At the r2SCAN level, an O vacancy near the interface of SiO2 on Si0.75Ge0.25(001) strained to Si (0.3 Å into the Si0.75Ge0.25 from interface 1) (remark: one site in one model; shallow levels aren't counted) shows a stable charge state across the Si0.75Ge0.25 band gap of 0.00 e.
At the HSE06 level, a vacancy–Hf defect pair (v_Ga–Hf_Ga) in monoclinic Ga2O3 (charge 0, spin 1, on the Ga site with 4 O at a mean 1.84 Å and the Ga site with 4 O at a mean 1.84 Å, about C2h symmetry, nucleus: Ga with 4 O at 1.82 to 1.86 Å, 4.28 Å from the atom with the most spin, mean of 2 alike) shows a CQ(⁶⁹Ga) of 15.5 MHz, a quadrupolar asymmetry parameter ηQ of 0.81 and a Voronoi atomic spin population ρ of 0.000 electrons.
At the r2SCAN with semicore states level, a Ga atom (bonded to 5 O at 1.85 to 2.05 Å) in a-GaZnO (Ga:Zn = 5:1) (undefected host, quenched structure no. 8) (remark: such values missed their lab check; a learned potential made the glass) shows a ⁷¹Ga quadrupolar coupling constant C_Q of 5.2 MHz.
According to optB88-vdW//rev-vdW-DF2, the surface reaction MoOCl3_ads → MoCl3_ads + O_ads on Mo(110) with 7.1 × 10¹⁴ cm⁻² of preadsorbed CH3 (cell cross-section 1.12 nm^2) (remark: the same calculation in rev-vdW-DF2 missed its lab check on clean surfaces' barriers; the layer rearranges into a higher form than its reference, and a lower one may exist; the saddle has no imaginary mode on a rigid slab; further bonds break past the saddle) has a forward barrier Ea,fwd, referenced to the adsorbed reactant of 0.54 eV.